First-principles data

Within PBEsol on r2SCAN+rVV10 geometries, a vacuum-separated Hf₀.₅Zr₀.₅O₂ (010) slab containing 6 cation planes and constructed from the non-centrosymmetric orthorhombic structure (space group Pca2_1) (unpassivated surfaces, 1×2 in-plane supercell, polar direction c, Hf and Zr ordered in alternate layers) (remark: not checked against measurements; it may have no barrier to the lower form; only metastable) is found to have a magnitude of the difference between its faces' vacuum levels of 0.75 eV.